Simulation summary

| crystal | space group | case | theory | remark | ΔE_f [eV atom⁻¹] |
|---|---|---|---|---|---|
| Gd2MoO6 | I-42m, No. 121 | - | mBEEF | doubtful: it includes the strain energy of another functional's geometry | -3.13 |
| LaYSi2O7 | C2/c, No. 15 | C2 ordering, 33% unlike pairs | WC | doubtful: it includes the strain energy of another functional's geometry | -3.23 |
| CoAu5 | C2/m, No. 12 | - | PET-OMat-S (machine-learned potential) | - | 0.11 |
| TiTaV2O6 | R3, No. 146 | - | GGA-PBEsol | doubtful | -2.55 |
| Mg4HfGeO8 | C2/m, No. 12 | - | r²SCAN | - | -2.94 |
| C14H24Ge2 | C2/m, No. 12 | - | rVV10 | - | -0.10 |
| Au2B2S2TeSe | C2, No. 5 | - | r2SCAN+SOC | - | -0.03 |
| Ni3Fe | I4/mmm, No. 139 | - | PET-OMat-S (machine-learned potential) | - | -0.07 |
| Ru4Co2NiAl7 | C2/m, No. 12 | - | PET-OMat-S (machine-learned potential) | - | -0.66 |
| CsK2I3 | P-3m1, No. 164 | - | PET-MAD-S 1.6+D3(BJ) (machine-learned potential) | - | -1.94 |
| Mn2CoZn | F-43m, No. 216 | - | RPA@PBEsol | not the ground state; doubtful: it includes the strain energy of another functional's geometry | 0.08 |
| ZrNi3Si2 | C2/m | - | HSE | - | -0.79 |